Computed values

InGaZnO4 (amorphous, quench rate = 270 K/ps), Ga atom (bonded to 4 O; 3.24 Å from the defect) at interstitial H (charge -1; as H on metal; nearest metals Ga at 1.7 Å, Zn at 1.8 Å, Zn at 2.6 Å, In at 3.0 Å and Ga at 3.1 Å) by HSE06 on r²SCAN geometries (remark: such values missed their lab check; a learned potential made the glass; usually not the lowest form at this charge) → ⁷¹Ga QCC (C_Q) 26.3 MHz